We ran PBEsol on Mg2HgMnTe4 (magnesium mercury manganese telluride) in P3m1, trigonal (remark: not the ground state) and found that its formation enthalpy is -0.4 eV atom⁻¹.

We ran PBEsol on PbZn4Te5 (lead zinc telluride) in I4/mmm, tetragonal and found that its formation enthalpy is -0.1 eV atom⁻¹.

We ran PBEsol on IrRu3Ge4 (iridium ruthenium germanide) in R3, rhombohedral and found that its formation enthalpy is -0.3 eV atom⁻¹.

We ran PET-OMAD-S (machine-learned potential) on the Pt-Cu compound Pt3Cu2 in R-3m, rhombohedral and found that its formation enthalpy is 0.0 eV atom⁻¹.

We ran BEEF-vdW on NbMoB (niobium molybdenum boride) in Cmcm, orthorhombic (remark: doubtful: it includes the strain energy of another functional's geometry) and found that its formation enthalpy is -0.5 eV atom⁻¹.

We ran vdW-DF-cx on the Mo-Rh-Co compound Mo2RhCo in P4/mmm, tetragonal and found that its formation enthalpy is -0.1 eV atom⁻¹.

We ran SevenNet-l3i5 (machine-learned potential) on NbNi2Si2 (niobium nickel silicide) in I4/mmm, tetragonal and found that its formation enthalpy is -0.6 eV atom⁻¹.

When Sc8AsP5S2 in Immm is calculated with SevenNet-l3i5 (machine-learned potential), the formation enthalpy is -1.6 eV atom⁻¹.

When Y2TiNb3Ge4 (yttrium titanium niobium germanide) in C222, orthorhombic is calculated with PBEsol, the formation enthalpy is -0.7 eV atom⁻¹.

When Ti6PdSe2 in P-62m is calculated with PET-OMat-S (machine-learned potential), the formation enthalpy is -0.6 eV atom⁻¹.

We ran PBEsol on RbK4CuAs2 (rubidium potassium copper arsenide) in R-3m, rhombohedral and found that its formation enthalpy is -0.3 eV atom⁻¹.

When Fe3Cd2B2 (iron cadmium boride) in Cmmm, orthorhombic is calculated with MACE-MPA-0 (machine-learned potential), the formation enthalpy is 0.0 eV atom⁻¹.